Simulation summary

Within r2SCAN, a pair of substitutional tantalum (replacing copper) and interstitial hydrogen atoms in copper (Cu) (space group Fm-3m) (3.21 Å pair in a 108-site cell, 3 host atoms common to both first shells, H–Cu coordination number 6) is found to have a shortest H-Cu distance of 1.80 Å.